Computed values

According to r2SCAN meta-GGA, TlBi3F10 (space group Fm-3m, cubic) has an enthalpy of formation of -2.52 eV/atom.

At the r2SCAN+rVV10 level, K2PbPaS4 (space group P2/m, monoclinic) shows an enthalpy of formation of -1.52 eV/atom.

According to r2SCAN meta-GGA, V8Al4C3N (space group P-3m1) has an enthalpy of formation of -0.66 eV/atom.

According to r2SCAN+rVV10, C24H32N6O2S4 (space group P-1) has an enthalpy of formation of -0.09 eV/atom.

According to r2SCAN meta-GGA, Co3PdPt4 (space group Cmmm, orthorhombic) has an enthalpy of formation of -0.12 eV/atom.

According to r2SCAN+U, Cs3Mn2O4 (space group P2_1/c, monoclinic) has an enthalpy of formation of -1.75 eV/atom.

At the r2SCAN meta-GGA level, LaIn2Ga (space group P4/mmm, tetragonal) shows an enthalpy of formation of -0.54 eV/atom.

According to r2SCAN meta-GGA, ScTi4Ni5 (space group P4/mmm, tetragonal) has an enthalpy of formation of -0.37 eV/atom.

At the r2SCAN+rVV10 level, (NH4)2HgCl4·H2O (space group Pbam) shows an enthalpy of formation of -0.79 eV/atom.

At the r2SCAN meta-GGA level, Y3CuSe6 (space group P2_1/m, monoclinic) shows an enthalpy of formation of -1.67 eV/atom.

According to r2SCAN+U, RbNi(SeO4)2 (space group R-3, rhombohedral) has an enthalpy of formation of -1.03 eV/atom.

According to r2SCAN meta-GGA, LaPd2Al3 (space group P6/mmm, hexagonal) has an enthalpy of formation of -0.88 eV/atom.

According to r2SCAN+rVV10, CsRb2Au3P2 (space group R-3m, rhombohedral) has an enthalpy of formation of -0.58 eV/atom.

At the r2SCAN+rVV10 level, C8H8O5 (space group P-1, triclinic) shows an enthalpy of formation of -0.48 eV/atom.

At the r2SCAN meta-GGA level, ZrNb5Ru6 (space group P2/m, monoclinic) shows an enthalpy of formation of -0.33 eV/atom.

At the r2SCAN+rVV10 level, La2Sn3Bi3 (space group Pmmm, orthorhombic) shows an enthalpy of formation of -0.60 eV/atom.

According to r2SCAN meta-GGA, Nb4InC3 (space group P63/mmc) has an enthalpy of formation of -0.63 eV/atom.

According to r2SCAN meta-GGA, Zn2In2Ga3 (space group C2/m, monoclinic) has an enthalpy of formation of 0.09 eV/atom.

According to r2SCAN+rVV10, C16H28Cl2N4PdS2 (space group P-1, triclinic) has an enthalpy of formation of -0.14 eV/atom.

At the r2SCAN meta-GGA level, CaAuZn2Ga (space group Imm2, orthorhombic) shows an enthalpy of formation of -0.46 eV/atom.

According to r2SCAN meta-GGA, Pb3Zn3V2TeO14 (space group P321) has an enthalpy of formation of -1.83 eV/atom.

At the r2SCAN+rVV10 level, C18H8Mn2O6 (space group P21/c) shows an enthalpy of formation of -0.24 eV/atom.

At the r2SCAN meta-GGA level, TaNb2Pd (space group P4mm) shows an enthalpy of formation of -0.12 eV/atom.

At the r2SCAN meta-GGA level, SrIr2Zn3 (space group Cmcm, orthorhombic) shows an enthalpy of formation of -0.38 eV/atom.